{"compound": "MgCu₂SiSe₄", "space_group": "No. 31", "system": "Ni substituting for Cu, 1 in every 8 substituted", "method": "DFT-HSE06", "substitutional energy [eV]": -0.08}
{"compound": "ilmenite-type cadmium metastannate", "system": "Ru substituting for Sn, 1 in every 8 substituted", "method": "PET-OMat-S (machine-learned potential)", "substitutional energy [eV]": 2.62}
{"compound": "Ti2IrRhNi2Al2", "space_group": "P-4m2", "system": "Nb substituting for Ti, 1 in 8", "method": "PET-OMat-S (machine-learned potential)", "substitutional energy [eV]": 1.07}
{"compound": "Pd2AuIn", "space_group": "P4/mmm", "system": "Cd substituting for Au, 1 in 8", "method": "DFT-HSE06", "substitutional energy [eV]": -0.21}
{"compound": "Ba₅Cr₅O₁₄", "space_group": "No. 164", "system": "Mo substituting for Cr (site 3 of 3), 1 in every 5 substituted", "method": "r2SCAN+rVV10", "remark": "not the ground state", "substitutional energy [eV]": 0.72}
{"compound": "red lead", "space_group": "No. 135", "system": "Nb substituting for Pb (6-fold site), 1 in every 12 substituted", "method": "DFT-PBEsol", "remark": "doubtful: the cell isn't fully relaxed", "substitutional energy [eV]": -5.85}
{"compound": "YSc5AlN7", "space_group": "Cm", "system": "O substituting for N (site 2 of 7), 1 in 14", "method": "DFT (LDA)", "remark": "doubtful: it includes the strain energy of another functional's geometry", "substitutional energy [eV]": -3.03}
{"compound": "Ti6Rh7Al16", "space_group": "Fm-3m", "system": "Cu substituting for Rh (site 1 of 2), 1 in 7", "method": "MACE-MPA-0 (machine-learned potential)", "substitutional energy [eV]": 1.79}
{"compound": "Ga5Al3As8", "space_group": "P-4m2", "system": "Bi substituting for As (next to 1 Al and 3 Ga), 1 in 32", "method": "r2SCAN+rVV10", "remark": "doubtful: it includes the strain energy of another functional's geometry", "substitutional energy [eV]": 1.42}
{"compound": "tetragonal copper cadmium germanium selenide", "system": "Mo substituting for Ge, 1 in every 5 substituted", "method": "r2SCAN+D3(BJ)-ATM", "substitutional energy [eV]": 0.62}
{"compound": "SrBiO₃", "space_group": "No. 15", "system": "As substituting for Bi (site 2 of 2), 1 in every 8 substituted", "method": "DFT-HSE06", "remark": "doubtful: it includes the strain energy of another functional's geometry", "substitutional energy [eV]": -1.23}
{"compound": "Pb₈Se₃Te₅", "space_group": "No. 10", "system": "Sb substituting for Te (site 1 of 3), 1 in every 10 substituted", "method": "DFT-PBEsol", "remark": "doubtful", "substitutional energy [eV]": 1.25}
{"compound": "rock-salt PbTe", "space_group": "Fm-3m", "system": "Ni substituting for Pb, 1 in 16", "method": "DFT-PBEsol", "substitutional energy [eV]": 2.22}
{"compound": "Cu3Au-type PtNi₃", "system": "Mn substituting for Ni, 1 in every 24 substituted", "method": "DFT-HSE06", "remark": "doubtful: the cell isn't fully relaxed", "substitutional energy [eV]": -2.26}
{"compound": "HfNi₄Al₃", "space_group": "No. 123", "system": "Pb substituting for Al (site 3 of 3), 1 in every 12 substituted", "method": "DFT-HSE06", "substitutional energy [eV]": 2.30}
{"compound": "NiAs-type magnesium telluride", "space_group": "No. 194", "system": "As substituting for Te, 1 in every 24 substituted", "method": "r2SCAN+rVV10", "substitutional energy [eV]": 1.73}
{"compound": "Ga₃Al₅P₂As₆", "space_group": "No. 160", "system": "In substituting for Al (site 4 of 5), 1 in every 15 substituted", "method": "DFT-r2SCAN", "substitutional energy [eV]": 0.66}
{"compound": "cadmium silicon phosphide", "space_group": "No. 122", "system": "Ga substituting for Si, 1 in every 8 substituted", "method": "DFT-PBEsol", "substitutional energy [eV]": 0.74}
{"compound": "YRhPdIn", "space_group": "No. 216", "system": "Au substituting for Rh, 1 in every 8 substituted", "method": "r2SCAN+D3(BJ)-ATM+SOC", "remark": "doubtful: it includes the strain energy of another functional's geometry", "substitutional energy [eV]": 0.01}
{"compound": "CuAl₅", "space_group": "No. 123", "system": "Si substituting for Al (site 1 of 3), 1 in every 20 substituted", "method": "PET-OMAD-S (machine-learned potential)", "substitutional energy [eV]": 0.25}
{"compound": "bismuth orthosilicate", "space_group": "No. 220", "system": "Re substituting for Bi, 1 in every 8 substituted", "method": "SCAN+rVV10", "substitutional energy [eV]": 3.39}
{"compound": "La₃CrAlS₇", "space_group": "No. 173", "system": "Se substituting for S (site 1 of 3), 1 in every 14 substituted", "method": "r2SCAN+rVV10", "substitutional energy [eV]": 0.65}
{"compound": "MgTi₂O₄", "space_group": "No. 160", "system": "N substituting for O (site 4 of 4), 1 in every 16 substituted", "method": "DFT-r2SCAN", "substitutional energy [eV]": 2.33}
{"compound": "AlB2-type hafnium diboride", "space_group": "No. 191", "system": "Te substituting for B, 1 in every 16 substituted", "method": "DFT-PBEsol", "substitutional energy [eV]": 9.75}